DFT results

PbBe2GeP4 (I-4)
functional: a fit to the RPA's screening (on r2SCAN's bands)
range-separation parameter μ: 1.24 Å⁻¹

MnCdTeO6 (P312)
functional: r2SCAN+U
E_form: -1.53 eV atom⁻¹

SrCuBi (P63/mmc), (11-24) surface
functional: DFT (r2SCAN)
surface energy per unit area: 0.64 J/m2

BiCoO(AsO4) (P-1)
functional: r2SCAN+U
magnetic moment: 0.00 μ_B/atom

CrSi28C3 (I-43m)
functional: B3LYP
largest site-resolved magnetic moment: 3.11 μB
magnetization: 0.00 T

Be2ZnS3 (Cc)
functional: DFT (r2SCAN)
mean atomic volume: 16.0 Å^3/atom

Bi2Te2S (0001) (R-3m)
functional: r2SCAN+rVV10
ionization potential (IP): 5.49 eV

cubic perovskite caesium calcium fluoride
functional: hybrid DFT (HSE06)
calculated bandgap: 9.35 eV

Cu2Ce2As3O (001) (P4/nmm), slab: large
functional: RPBE
oxygen adsorption energy calculated with the RPBE functional: -1.327 eV

CoFe9Mn3 (-121) (P1)
functional: DFT (r2SCAN)
surface energy per unit area: 2.24 J/m2

GeSiS4 (I-4)
functional: an optimally tuned hybrid (PBE-based, with a spin-orbit correction)
calculated energy difference ΔEg between the smallest direct and fundamental band gaps using the optimally tuned (OT) hybrid: 0.19 eV

CaGeO3 (calcium metagermanate) (C2/c)
functional: hybrid DFT (HSE06)
calculated bandgap: 5.14 eV

SnSe3 (001) (P21/m)
functional: r2SCAN+rVV10
remark: from the mean of two faces 0.5 eV apart; the crystal distorts in a learned potential
electron affinity at the semilocal level: 4.50 eV
ionisation energy I at the semilocal level: 4.65 eV

SrNiO3 (strontium nickelate) (Pm-3m)
functional: DFT (r2SCAN)
shear modulus: 71 GPa
E-modulus: 186 GPa

CaSrSi (100) (Pnma)
functional: DFT (r2SCAN)
surface energy per unit area: 0.69 J/m2

Sn2AuPd (10-10) (P-3m1)
functional: RPBE
E_ads of COOH (RPBE): 0.06 eV